Calculated properties

At the DFT (r2SCAN) level, ScRh2Al (space group Fm-3m) shows a plasma energy of 2.8 eV, a root mean square Fermi speed of 0.63 ×10⁶ m/s, a coupling weighted logarithmic mean phonon energy of 22 meV, a coupling weighted root mean square phonon energy of 28 meV, a lambda times mean square phonon energy of 40 meV² and a phonon energy below which half of lambda lies of 22 meV.